Calculated properties

| compound | symmetry | functional | result |
|---|---|---|---|
| Y2Ir3PdGe4 | P-4m2 | r²SCAN | plasma frequency 3.95 eV; rms Fermi velocity 4.96 ×10⁵ m/s; resistivity times mean free path 16.3 ×10⁻¹⁶ Ω m²; lowest plasma frequency 2.08 eV; highest plasma frequency 4.61 eV; resistivity times mean free path along best axis 12.0 ×10⁻¹⁶ Ω m² |
| Sr2LaPtO6 | Fm-3m | r²SCAN | electrons per atom (filled shells, La 5d) 1.5; band centre from the Fermi level (filled shells, La 5d) -3.09 eV; electrons per atom (filled shells, La 4f) 0.3; band centre from the Fermi level (filled shells, La 4f) -2.06 eV; electrons per atom (filled shells, Pt 5d) 7.2; band centre from the Fermi level (filled shells, Pt 5d) -4.39 eV |